{"compound": "Sc3Ag", "space_group": "Imma", "method": "r²SCAN", "closest Sc–Ag contact distance [angstrom]": 2.65}
{"compound": "SrCaCdBr6", "space_group": "P-31c", "method": "r²SCAN+rVV10", "electron effective mass in the ab plane [m0]": 0.48, "conduction-band effective mass along c [m0]": 0.55}
{"compound": "SrCu2(TeO3)2Cl2", "space_group": "P21", "method": "HSE06", "theoretical direct gap E_g^dir [eV]": 3.39, "theoretical E_g^SOC [eV]": 3.38}
{"compound": "Pd5HgS", "space_group": "P4/mmm", "method": "r²SCAN", "closest Pd–S contact distance [angstrom]": 2.45, "closest Pd–Hg contact distance [angstrom]": 2.81}
{"compound": "CdPd3O4", "space_group": "Pm-3n", "method": "r²SCAN", "absorption cross section per unit volume of a small sphere in water from 400 to 700 nm [μm²/μm³]": 17, "absorption cross section per unit volume of a small sphere in water from 700 to 1350 nm [μm²/μm³]": 4.6}
{"compound": "Ca3Ta2O8", "space_group": "Cmce", "method": "r²SCAN + SOC", "VB spin splitting [meV]": 0.00, "k-linear spin-splitting coefficient of the valence band [eV Å]": 0.00, "magnitude of the conduction-band spin splitting [meV]": 0.00, "spin-splitting parameter α of the conduction band [eV Å]": 0.00}
{"compound": "Y6FeGe2", "space_group": "P-62m", "method": "r²SCAN", "remark": "metallic, and in good metals electrons carry most of the heat", "B/G ratio": 1.63, "longitudinal sound velocity [km s⁻¹]": 4.64, "shear sound velocity [km s⁻¹]": 2.69, "average sound velocity [km s⁻¹]": 2.99, "Θ_D [K]": 302, "minimum lattice thermal conductivity [W/m-K]": 0.64}
{"compound": "MgIn2Ge", "space_group": "P4/mmm", "method": "r²SCAN", "Ge 4p electron count per atom (filled states)": 2.8, "normalized first moment of the occupied Ge 4p projected density of states about E_F [eV]": -2.98}